{"compound": "V2Tc2O9", "space_group": "Immm, orthorhombic", "method": "r²SCAN+U", "density [g/cm³]": 4.05, "energy above competing phases [meV/atom]": 49}
{"compound": "Hg5O4Cl2", "space_group": "P-1", "method": "r²SCAN+D4", "density [g/cm³]": 8.81, "energy above competing phases [meV/atom]": 43, "lab value": "Hg5O4Cl2 (pinchite, Ibam): density 9.26 g/cm³ (X-ray density)"}
{"compound": "KLiHfF6", "space_group": "P42/mmc, tetragonal", "method": "DFT (PBE)", "density [g/cm³]": 3.96, "energy above competing phases [meV/atom]": 16, "cohesive energy [eV/atom]": 5.17}
{"compound": "Gd2S3", "space_group": "Pnma", "method": "r2SCAN meta-GGA", "density [g/cm³]": 6.13, "energy above competing phases [meV/atom]": -36, "cohesive energy [eV/atom]": 5.73, "lab value": "density 6.187 g/cm³ (single crystal, X-ray)"}